DFT results

formula; symmetry; functional; volume [Å³ per atom]
Ti₂GeO₆; No. 162; r2SCAN+U+rVV10; 9.7
Ba₂YFeO₅; No. 14; r2SCAN; 16.6
CaPtSb; No. 62; r2SCAN; 22.3
ScIr₅; No. 65; r2SCAN; 14.8